Calculated properties

formula, symmetry, system, theory, remark, result
quartz (SiO2), P3221, "complex of a native O interstitial and a S-on-O substitution, charge -1, spin 1/2, about C1 symmetry, nucleus: O with 2 Si at 1.57 to 1.71 Å, 2.72 Å from the atom with the most spin", PBEsol on HSE06 geometries, this charge is never the stable one, isotropic hyperfine parameter a for ¹⁷O 0.26 MHz; ¹⁷O anisotropic HFCC A_aniso (A∥ = A_iso + 2A_aniso) -2.98 MHz; ¹⁷O quadrupole coupling constant -5.03 MHz; net unpaired spin inside the atomic Voronoi polyhedron 0.020 electrons
w-AlN, -, "complex of an Y-on-Al substitution and an O-on-N substitution, charge 0, spin 1/2, about C1 symmetry, nucleus: O with 3 Al at 1.83 to 2.01 Å and 1 Y at 2.22 Å, part of the defect, 2.01 Å from the atom with the most spin", r2SCAN on HSE06 geometries, this charge is never the stable one; in a test radical the isotropic part was over 25% off the all-electron value, isotropic hyperfine parameter a for ¹⁷O -91.9 MHz; ¹⁷O anisotropic HFCC A_aniso (A∥ = A_iso + 2A_aniso) -8.00 MHz
monoclinic HfO2, -, "complex of a Nb-on-Hf substitution and a C-on-O substitution, charge 0, spin 1/2, on the O site with 4 Hf at a mean 2.20 Å, about C1 symmetry, nucleus: O with 3 Hf at 2.14 to 2.24 Å and 1 Nb at 2.23 Å, 2.53 Å from the atom with the most spin", HSE, this charge is never the stable one, isotropic hyperfine parameter a for ¹⁷O -29.0 MHz; ¹⁷O anisotropic HFCC A_aniso (A∥ = A_iso + 2A_aniso) -11.0 MHz; ¹⁷O quadrupole coupling constant -1.56 MHz; quadrupole asymmetry parameter 0.51; net unpaired spin inside the atomic Voronoi polyhedron 0.068 electrons; integrated s spin density inside the atomic PAW sphere 0.004 electrons
monoclinic ZrO2, -, "Rh-on-Zr substitution, charge 0, spin 1/2, about C1 symmetry, nucleus: O with 1 Rh at 1.97 Å and 2 Zr at 2.17 to 2.21 Å, 1.97 Å from the atom with the most spin", r2SCAN on HSE06 geometries, in a test radical the isotropic part was over 25% off the all-electron value, isotropic hyperfine parameter a for ¹⁷O -15.2 MHz; ¹⁷O anisotropic HFCC A_aniso (A∥ = A_iso + 2A_aniso) -19.5 MHz
θ-Al2O3, C2/m, "Hf on Al's site next to interstitial H, charge -1, spin 1/2, on the Al site with 6 O at a mean 1.93 Å, about Cs symmetry, nucleus: O with 3 Al at 1.86 to 1.94 Å and 1 Hf at 2.10 Å, 2.1 Å from the atom with the most spin", HSE, -, isotropic hyperfine parameter a for ¹⁷O -55.1 MHz; ¹⁷O anisotropic HFCC A_aniso (A∥ = A_iso + 2A_aniso) -11.6 MHz; ¹⁷O quadrupole coupling constant 1.70 MHz; quadrupole asymmetry parameter 0.59; net unpaired spin inside the atomic Voronoi polyhedron 0.092 electrons; integrated s spin density inside the atomic PAW sphere 0.006 electrons
beta-Ga2O3, C2/m, "C on O's site next to a vacancy of O, charge -1, spin 1/2, on the O site with 3 Ga at a mean 1.91 Å and the O site with 4 Ga at a mean 2.01 Å, about Cs symmetry, nucleus: O with 4 Ga at 1.89 to 2.06 Å, 1.89 Å from the atom with the most spin", r2SCAN on HSE06 geometries, this charge is never the stable one; in a test radical the isotropic part was over 25% off the all-electron value, isotropic hyperfine parameter a for ¹⁷O -45.5 MHz; ¹⁷O anisotropic HFCC A_aniso (A∥ = A_iso + 2A_aniso) -8.87 MHz
rutile GeO2, P42/mnm, "Cd-on-Ge substitution, charge 0, spin 1, about D2h symmetry, nucleus: O with 3 Ge at 1.88 to 1.89 Å, 4.36 Å from the atom with the most spin, mean of 2 alike", PBEsol on HSE06 geometries, not a gapped ground state in this method, isotropic hyperfine parameter a for ¹⁷O -4.19 MHz; ¹⁷O anisotropic HFCC A_aniso (A∥ = A_iso + 2A_aniso) -2.64 MHz; ¹⁷O quadrupole coupling constant 7.75 MHz; net unpaired spin inside the atomic Voronoi polyhedron 0.034 electrons
anatase TiO2, I41/amd, "Mn on Ti's site, charge +1, spin 2, about Cs symmetry, nucleus: O with 1 Mn at 1.94 Å and 2 Ti at 2.10 to 2.32 Å, 1.94 Å from the atom with the most spin", HSE, "a lower, rearranged state exists; a state with opposed spins is lower; the ground state is unsure", isotropic hyperfine parameter a for ¹⁷O -13.9 MHz; ¹⁷O anisotropic HFCC A_aniso (A∥ = A_iso + 2A_aniso) -32.0 MHz; ¹⁷O quadrupole coupling constant -13.1 MHz; quadrupole asymmetry parameter 0.47; net unpaired spin inside the atomic Voronoi polyhedron 0.873 electrons; integrated s spin density inside the atomic PAW sphere 0.013 electrons